bare (110)-oriented molybdenum surface, surface Mo atom (bonded to 10 Mo, and to 3 O of the adsorbate; 0.1 Å below the adsorbate-free surface's top heavy atom) beside intact adsorbed RuO4, adsorbate coverage of 0.89 per nm²; r2SCAN ΔSCF on r2SCAN+rVV10 geometries (remark: its lab check passed, but had no case like this; partly dissociated, with a bond stretched by over 18%; at best metastable, as a reacted form is lower); EB(Mo 3d5/2) (EF = 0, calibrated to one experimental line): 228.14 eV; molybdenum 3d5/2 core-electron binding energy shift (ΔCEBE) from the same level in the substrate: 0.24 eV; ΔBE_initial(Mo 3d5/2) vs. substrate peak: 0.34 eV; screening component of the substrate-referenced molybdenum 3d5/2 binding-energy shift: -0.10 eV
Ru monomer on W(110) with a quarter of the first-layer atoms replaced by Ni; transition-state theory on RPBE with r2SCAN+rVV10's prefactor (remark: not checked against measurements; the added element's arrangement is assumed; the prefactor is assumed, and may be tenfold off); per-path rate constant for adatom exchange with a surface atom at 25 °C: 2.7e-10 s⁻¹; per-path rate constant for adatom exchange with a surface atom at 100 °C: 6.8e-06 s⁻¹; per-path rate constant for adatom exchange with a surface atom at 250 °C: 0.72 s⁻¹; per-path rate constant for adatom exchange with a surface atom at 400 °C: 440 s⁻¹
Cl on O's site in amorphous InGaZnO4, at an O site originally bonded to Ga at 1.83 Å, Ga at 1.85 Å, Zn at 1.96 Å, Fermi level at the conduction band minimum, against ½Cl2 and ½O2; HISS (remark: a learned potential made the glass; not checked against measurements; one site in one model; the ion has left its site, so it's more like an interstitial near a neutral vacancy); formation energy in charge state -1: 3.56 eV
a-Si3N4 with an areal density of 4.3 per nm² for NH2 and 4.3 per nm² for NH, reaction [C2H3O2]* + HfCp2Cl2 → Cl* + [C2H3O2]Hf(C5H5)2Cl (HfCp2Cl2 = dichlorobis(cyclopentadienyl)hafnium) at a full inhibitor layer of acetic acid (bound by AcOH + NH2* → C2H3O2* + NH3; 4.3 per nm²), in-plane cell area 1.16 nm²; optB88-vdW//r2SCAN+rVV10 (remark: not checked against measurements; its edge-sharing tetrahedra may be unusually reactive; one patch of a glass that a learned potential made; the slab has a lower form); ΔE, separated reactants → separated products: 1.44 eV
amorphous indium gallium zinc oxide with an atomic ratio of In:Ga:Zn = 3:1:2, O atom (neighbours Zn at 1.95 Å (which has 5 O), In at 2.05 Å (5 O), In at 2.05 Å (5 O); 2.61 Å from the defect) at an O vacancy holding one H (charge +1; as H on metal; the missing O was bonded to 3 In; nearest metals In at 2.0 Å, In at 2.3 Å, In at 2.5 Å, Zn at 3.6 Å and In at 3.7 Å); HSE06 ΔSCF on r2SCAN geometries (remark: not checked against measurements; a learned potential made the glass; without the cell's charged background, about 0.2 eV higher per unit of positive charge); O 1s core-level binding energy shift relative to the O average in the defect-free film: -0.87 eV
CH3NH(a) → CH3(a) + NH(a) at the Al-terminated Al3Ti(110) surface; harmonic transition-state theory on rev-vdW-DF2 (remark: this method missed its lab check on barriers); log10 k_fwd (s⁻¹) at 200 °C: -3.9; log10 k_fwd (s⁻¹) at 300 °C: -0.8; log10 k_fwd (s⁻¹) at 400 °C: 1.4; log10 of the reverse rate constant in s⁻¹ at 300 °C, per site at unit coverages: -6.4
ZnTe (space group F-43m), N on Te's site next to interstitial H, charge 0, C3v symmetry, local vibrational mode: the 2nd highest of 5, a bend or wag of H across its bond to N, 2-fold degenerate; PBEsol at r2SCAN's lattice; harmonic vibrational frequency (64-site supercell, single k-point): 853 cm⁻¹
amorphous indium-zinc oxide (5:1 In:Zn), In atom (bonded to 5 O; 3.15 Å from the defect) at an O vacancy holding one H (charge -1; as H on metal; the missing O was bonded to 3 In; nearest metals In at 1.9 Å, In at 2.0 Å, In at 2.4 Å, In at 2.7 Å and Zn at 4.0 Å); r2SCAN meta-GGA (remark: such values missed their lab check, which had only other elements; a learned potential made the glass; the structure isn't a minimum in HSE06; it may ionize in a larger cell; metals trap two of the electrons, and in HSE06 such forms are almost never as stable as charge +1); quadrupole coupling constant C_Q of ¹¹⁵In: 316 MHz; quadrupolar asymmetry: 0.82
the first transition state in the aqueous cleavage of the Si-N bond of Si(NH2)3-N(CH3)2 (a cluster model of SiCN) by water, 3 further explicit waters, in pure water, associative path; at this point: Si-O forms; B3LYP-D4/C-PCM; Si–N_LG distance (LG: leaving group): 1.899 angstrom; imaginary-mode frequency νi (magnitude): 102 cm⁻¹; Si-O distance (forming bond): 2.609 angstrom; angle between the incoming and leaving groups at the reaction center: 73 deg
reaction NiCp(NO)(g) + Si2H6(g) → NiSi2(s) + 1/3 CpH(g) + 2/3 C2H2(g) + HCN(g) + CO(g) + 10/3 H2(g); optB88-vdW//rev-vdW-DF2 (remark: this method missed its lab check, putting depositions too far uphill); ZPE-uncorrected reaction energy (electronic energies only): 0.30 eV; reaction Gibbs energy at 200 °C with all gaseous species at partial pressures of 1 bar: -2.74 eV; reaction Gibbs energy at 300 °C with all gaseous species at partial pressures of 1 bar: -3.29 eV; reaction Gibbs energy at 400 °C with all gaseous species at partial pressures of 1 bar: -3.86 eV
titanium adatom defect on an unsupported buckled honeycomb arsenic monolayer; rev-vdW-DF2 (remark: depends on the cell's size; not checked against measurements); q = 0 formation energy w.r.t. hcp Ti: 1.03 eV
LuGe2 (space group Cmcm), averaged over orientations, single crystal with fully diffuse surfaces; r2SCAN + a Boltzmann size-effect model (remark: not checked against measurements; its bulk resistivity comes from a calculation that missed its lab check); resistivity of a 5 nm wide square wire at 295 K: 58.9 μΩ·cm; resistivity of a 10 nm wide square wire at 295 K: 43.0 μΩ·cm; resistivity of a 20 nm wide square wire at 295 K: 35.2 μΩ·cm; resistivity of a 50 nm wide square wire at 295 K: 30.8 μΩ·cm
a free-standing (011) film of 8 cation layers cut from polar orthorhombic (Pca21) HfO2, polar axis c, with 1 × (NH2⁻ added on the positive face and H⁺ added on the negative face) per 37 Å² cell; HSE06 on r2SCAN+rVV10 geometries (remark: not checked against measurements; sensitive to the arrangement of H; the k-mesh can miss a band edge); electron affinity χ of the positively poled surface, referenced to the bulk conduction band minimum: 1.79 eV; bulk-based EA of the negatively polarized surface: 0.67 eV
gas-phase dissociative electron attachment e⁻ + SiCpCl2 → SiCpCl⁻ (rearranged) + Cl; r2SCAN-D4//ωB97X-D3(BJ) (remark: not checked against measurements); thermodynamic threshold (T = 0 K): 2.10 eV
quartz (SiO2) (space group P3_221, No. 154), pair made of the sodium interstitial and carbon replacing oxygen, q = -1, point group C1; PBEsol at r2SCAN's lattice; mean separation of the defect's carbon atom from 3 neighbouring silicon atoms: 1.754 angstrom
TiF4(ads) on the mixed Si–Ti termination of C54-TiSi2(131) (unit cell edges a < b < c); rev-vdW-DF2 (remark: some starts fell apart, so it may be short-lived); nearest surface Si distance from adsorbate Ti: 2.66 angstrom; nearest-neighbour distance from adsorbate Ti to surface Ti: 3.03 angstrom; nearest surface Ti distance from adsorbate F: 1.92 angstrom; longest Ti–F bond in the adsorbed species: 2.04 angstrom
water-solvated anion C5H10NO2S⁻, singlet; ligand, in any protonation state: L-methioninate; B3LYP-D4/C-PCM with no outer waters; max. harmonic vib. freq.: 3567 cm⁻¹
Zr(NEtMe)4 adsorbed on Si(111), with one CH3 on each top Si atom, coverage 0.65 per nm², intact; RPBE-D3//r2SCAN+rVV10 (remark: not checked against measurements); adsorption energy (negative if bound): -0.62 eV
formation of Ir(PF3)4* and H2* from IrH(PF3)4* and H* on the Si-terminated (011) facet of IrSi (unit cell with b < a < c); RPBE//rev-vdW-DF2 (remark: this method puts whole depositions too far uphill); surface reaction energy ΔE, each adsorbate in its own cell: 0.67 eV
clean (-111) face of ZrO2 in the monoclinic phase, surface Zr atom (bonded to 5 O, and to 2 F of the adsorbate; 0.8 Å below the adsorbate-free surface's top heavy atom) beside reacted ClF3 (split into ClF (on O and Zr) and 2 × F (on Zr)), adsorbate coverage of 0.75 per nm²; HSE06 ΔSCF on r2SCAN+rVV10 geometries (remark: its lab check passed, but had no case like this; its calibration, in a metal, may not carry over; other products may be lower; less sure for a transition metal in a compound); Zr 3d5/2 binding energy (referenced to the vacuum level of the adsorbate-free surface, calibrated to one measured line): 187.01 eV
polar orthorhombic (Pca21) Hf0.5Zr0.5O2 with Gd on 6.25% of the cation sites and compensating vacancies on 1.56% of the O sites, (001) film at +2% biaxial strain, one quasi-random Hf15Zr15Gd2O63 cell; r2SCAN+rVV10; volume per cation: 34.90 Å3; d_polar, anion average, referenced to fluorite sites: 0.252 angstrom; in-plane film stress, averaged over the two in-plane directions (tensile > 0): 7.9 GPa
TiSi (space group Pnma, No. 62), randomly distributed Ti vacancies, 24% of Ti sites, equivalent to 12.0 per 100 total lattice sites, no thermal vibrations, isotropic average; LDA + Kubo-Greenwood on PBEsol geometries (remark: not checked against measurements; may be somewhat high, as the method gives the perfect crystal a resistivity too; the host has few or slow carriers, so it may be off severalfold); residual electrical resistivity: 202 μΩ·cm; ρ_res/c (c = defect concentration): 17 μΩ cm per % of sites
GeBr4 on clean Cu(111), coverage 1.14 per nm², reacted: split into GeBr2 (on Cu) and 2 × Br (on Cu), 2 Br-Ge bonds opened; r2SCAN+rVV10 (remark: this method missed its lab check); reaction energy for chemisorption from the gas, with reaction at the surface (negative = exothermic): -4.03 eV
pair of identically oriented InSe monolayers stacked as AbbA BccB, biaxial strain of -1%, stacking sequence read from the bottom up, capital letters denote anions; DFT-LDA (remark: not checked against measurements); van der Waals gap (distance between facing atomic planes): 2.894 angstrom; electrostatic potential difference (vacuum above minus vacuum below): -18.4 mV; rigid-layer shear mode frequency: 13.8 cm⁻¹; interlayer breathing mode frequency in the rigid-layer approximation: 24.3 cm⁻¹; interlayer electrostatic potential difference (top minus bottom, averaged over each layer's atoms): -19.6 mV
trigonal LiNbO3, ruthenium interstitial, under the most favourable growth conditions for the dopant, Δμ_Ru = 0 eV relative to the elemental phase; r2SCAN with HSE06 band edges (remark: a lower state may be missing; not checked against measurements); energy of formation for net charge 0 with the electron chemical potential at the VBM: 4.17 eV
S_Al defect 4.4 Å beneath the Al/Ir-terminated (110) surface of IrAl; BEEF-vdW on rescaled rev-vdW-DF2 geometries (remark: the same calculation in rev-vdW-DF2 missed its lab check on pure metals); reaction energy for substituting S for Al, consuming H2S(g) and releasing H2(g) and Al(s): 4.38 eV
SiI4 surface species on a Mo5Si3(110) slab with silicon termination; detailed balance with unit sticking on rev-vdW-DF2 (remark: this method missed its lab check on binding energies); common logarithm of the desorption rate coefficient k_des in s⁻¹ at 200 °C: -10.9; common logarithm of the desorption rate coefficient k_des in s⁻¹ at 300 °C: -6.0; common logarithm of the desorption rate coefficient k_des in s⁻¹ at 400 °C: -2.6
all-amorphous HfO2-on-Al2O3 stack, Hf atom (bonded to 7 O at 2.05 to 2.37 Å; 2.9 Å from the defect's centre; 3.1 Å into the amorphous HfO2 from the interface) at an O vacancy (charge +1; spin moment 1 μB; 1.7 Å into the amorphous HfO2 from the interface) in a stack; r2SCAN ΔSCF on HSE06 geometries (remark: atoms' shifts narrowly missed their lab check; one small model of the interface; the mean of any spin-split line; includes a wider rearrangement of the stack; the carrier is trapped on other atoms nearby; includes a move of the unpaired electrons, which photoemission may not show; the frozen core made Hf's shifts 21% too large in test molecules); hafnium 4f binding energy minus its average over the interior of the amorphous HfO2 lacking the defect: 0.22 eV
dissociation of adsorbed CH2NCH into adsorbed CH2N and CH on the Si-terminated (112) surface of tetragonal WSi2; harmonic transition-state theory on optB88-vdW//rev-vdW-DF2 (remark: the same calculation in rev-vdW-DF2 missed its lab check on barriers; the barrier may be too low, as DFT didn't follow the whole path); log10 k_fwd (s⁻¹) at 200 °C: -2.2; log10 k_fwd (s⁻¹) at 300 °C: 0.5; log10 k_fwd (s⁻¹) at 400 °C: 2.3
amorphous indium gallium zinc oxide with an atomic ratio of In:Ga:Zn = 1:3:2, O atom (bonded to 2 In and 1 Zn; 2.71 Å from the defect) at an O vacancy (charge 0; the missing O was bonded to 3 In and 1 Ga; nearest metals Ga at 1.7 Å, In at 2.2 Å, In at 2.5 Å, In at 2.6 Å and Zn at 3.1 Å); LAK on r2SCAN geometries (remark: such values missed their lab check; a learned potential made the glass); ¹⁷O quadrupole coupling constant (C_Q): 4.94 MHz
Magnéli phase Ti5O9; r2SCAN+rVV10//rev-vdW-DF2 (remark: not checked against measurements; open d shells are described poorly without a U; a lower electronic state may exist); formation enthalpy: -3.3 eV atom⁻¹ [expt.: formation enthalpy = -4319.5 kJ/mol (298 K)]
the gas-phase dissociative ionization e⁻ + Li(OAc) → Li + OAc⁺ (rearranged) + 2 e⁻; PBE0-D3(BJ)//ωB97X-D3(BJ) (remark: not checked against measurements); thermodynamic threshold (T = 0 K): 12.76 eV